DFT results

(CNCl)$_2$(C$_2$Cl$_6$) (C2/m) / r²SCAN+D4 / volumetric mass density 1.77 g/cc / signed distance to the hull of all other phases (positive above) 210 meV/atom
aluminium thiophosphate (P4$_2$/nmc) / r²SCAN+rVV10 / volumetric mass density 2.05 g/cc / cohesive energy 3.93 eV per atom
tetragonal Sr$_2$MgTeO$_6$ / PBE / volumetric mass density 5.46 g/cc / signed distance to the hull of all other phases (positive above) -38 meV/atom / cohesive energy 4.86 eV per atom
Ti$_2$MnFeCo$_4$ (P4mm) / r²SCAN / volumetric mass density 7.35 g/cc / signed distance to the hull of all other phases (positive above) 35 meV/atom / cohesive energy 4.84 eV per atom / density of states at the Fermi level 0.32 per eV per atom
RbAgHgF$_6$ (F$\bar{4}$3m) / r²SCAN / volumetric mass density 5.28 g/cc / signed distance to the hull of all other phases (positive above) 81 meV/atom / cohesive energy 2.78 eV per atom / density of states at the Fermi level 0.25 per eV per atom
ZrP$_2$S$_6$ (P4$_2$/m) / r²SCAN / volumetric mass density 2.60 g/cc / signed distance to the hull of all other phases (positive above) -15 meV/atom / cohesive energy 4.15 eV per atom
Hg4SeF6 (Fd-3m) / r²SCAN / volumetric mass density 8.57 g/cc / signed distance to the hull of all other phases (positive above) 24 meV/atom / cohesive energy 2.26 eV per atom
aluminium oxyiodide (Pca2$_1$) / r²SCAN+rVV10 / volumetric mass density 4.17 g/cc / signed distance to the hull of all other phases (positive above) 80 meV/atom / cohesive energy 4.80 eV per atom
LuHf$_3$N$_5$ (Cm) / r²SCAN+rVV10 / volumetric mass density 10.86 g/cc / signed distance to the hull of all other phases (positive above) 66 meV/atom / cohesive energy 7.35 eV per atom
NiTi$_2$S$_4$ (C2/m) / r²SCAN / volumetric mass density 4.12 g/cc / signed distance to the hull of all other phases (positive above) 8 meV/atom / cohesive energy 5.03 eV per atom
Cs2NaLaAs2 (P3m1) / r²SCAN / volumetric mass density 3.72 g/cc / signed distance to the hull of all other phases (positive above) 136 meV/atom / cohesive energy 2.82 eV per atom / density of states at the Fermi level 0.04 per eV per atom
hydrated lime (Pmn2$_1$) / r²SCAN+D3 / volumetric mass density 2.40 g/cc / signed distance to the hull of all other phases (positive above) 34 meV/atom; vs experiment: Ca(OH)2 (P-3m1): density = 2.24 g/cm³ (293 K)